Simulation summary

Calculations on KRbLaBiSe4 (P2/m) with WC yield a calculated smallest direct gap of 1.851 eV.
Calculations on AgHgPO4 (Pc, no. 7) with DD-RSH-CAM yield a calculated smallest direct gap of 4.654 eV.